Within GGA-PBEsol, Mg2GaBiO6 (R3) is found to have an elastic Debye temperature of 524.5 K.
Hg2Be3S2Te3 (Imm2) was studied in GGA-PBEsol, where its volume equals 22.9 Å³/atom.
Within r²SCAN, tetragonal RhSn2 (I4/mcm) (remark: without LO-TO splitting) is found to have a top optical phonon of 228 cm-1.
trigonal BiK3O9Ta2 (P-3m1) (+1.5% biaxial strain in the (0001) plane) was studied in MACE-MPA-0 (machine-learned potential), where its energy relative to the unstrained cell equals 5.110 meV/atom and its mean in-plane stress, positive in tension equals 3.861 GPa.
Within r2SCAN+SOC, α-oxygen (O) (at 1.5 GPa) is found to have a net moment of 1.00 μB/atom.
Within HSE06, CuAlBr4 (I-4) is found to have a mean electron mass of 0.35 m_e.
Within optPBE-vdW, RbInAsH (P3m1) is found to have a mean electron mass of 0.07 m_e.
orthorhombic C2N2NbW3 (Pmm2) (on the lattice of Ta3NbC2N2) was studied in LDA, where its density of states within about 0.2 eV of the Fermi level equals 0.288 states/eV per atom.
hexagonal Ge2Ir3La (P6/mmm) was studied in MS-PBEl, where its energy of formation equals -0.70 eV/atom.
trigonal Se3Y2 (P-3m1) was studied in HSE06, where its lowest optical phonon at the zone centre (negative if imaginary) equals 74.58 cm⁻¹.
Within r2SCAN+D4, orthorhombic CdMgSSe (Pmm2) (-0.75% biaxial strain in the (001) plane) is found to have a calculated smallest direct gap of 1.632 eV.
trigonal Ag2GaO4Tl (P-3m1) was studied in HSE06 (remark: without LO-TO splitting), where its top optical phonon equals 655 cm-1.
tetragonal BBaCu2P (I4mm) was studied in OFR2, where its volume equals 17.3 Å³/atom.
MgHfNi4 (F-43m) was studied in MACE-MPA-0 (machine-learned potential), where its volume equals 13.3 Å³/atom.
orthorhombic CuIrZr (Cmcm) (at 5 GPa) was studied in HSE06, where its density of states within about 0.2 eV of the Fermi level equals 0.465 states/eV per atom.
Within GGA-PBEsol, orthorhombic K3S2Se2Ta (Fmm2) is found to have a calculated smallest direct gap of 2.233 eV.
tetragonal Cr4Ru (I4/m) (-1% biaxial strain in the (001) plane) was studied in HSE06, where its calculated band gap equals 0.00 eV.
Within r²SCAN, rhombohedral CdMn2O6Ti (R3) is found to have a lowest optical phonon at the zone centre (negative if imaginary) of 123.7 cm⁻¹.
rhombohedral Br6InNa2Sc (R3) was studied in HSEsol+SOC, where its calculated smallest direct gap equals 3.397 eV.
Within PET-OMat-S+D3(BJ) (machine-learned potential), trigonal Cd4STe5Zn2 (P3m1) is found to have a shear modulus (Hill average) of 12.98 GPa, a Young's modulus (Hill average) of 35.36 GPa, an elastic constant C11 of 58.99 GPa, an elastic constant C12 of 33.40 GPa, an elastic constant C13 of 30.48 GPa and an elastic constant C33 of 80.59 GPa.
Within HSE06@PBE, tetragonal CaMo2O8Pb (I-4) is found to have a calculated band gap of 3.94 eV.
Within GGA-PBEsol, MgAu2Ga (P4/mmm) is found to have an elastic constant C33 of 120.6 GPa, an elastic constant C44 of 27.84 GPa, a Poisson's ratio (Hill average) of 0.429, a longitudinal speed of sound in a polycrystal of 3.231 km/s, a transverse speed of sound in a polycrystal of 1.138 km/s and an elastic Debye temperature of 150.3 K.
In3AlPAs3 (R3m) (+3% uniaxial strain along [1-100]) was studied in GGA-PBEsol (remark: doubtful: the gap is so narrow that the bands may be crossed or inverted), where its calculated smallest direct gap equals 0.084 eV.
tetragonal CaCu2GaSi (I4mm) was studied in HSE06, where its bulk modulus equals 79 GPa.